Calculated properties

## gaseous MgPhCl, name: chloro(phenyl)magnesium
ωB97M-V//ωB97X-D3(BJ) results
contribution of magnesium 3s atomic orbitals to the molecular orbital holding the excess electron in the relaxed anion: 55 %
contribution of carbon 2p atomic orbitals to the molecular orbital holding the excess electron in the relaxed anion: 7 %
contribution of carbon 2s atomic orbitals to the molecular orbital holding the excess electron in the relaxed anion: 5 %
contribution of chlorine 3p atomic orbitals to the molecular orbital holding the excess electron in the relaxed anion: 4 %
excess-electron orbital weight outside the occupied free-atom shells (relaxed anion): 27 %
RMS radius of the excess-electron orbital in the relaxed anion: 2.4 angstrom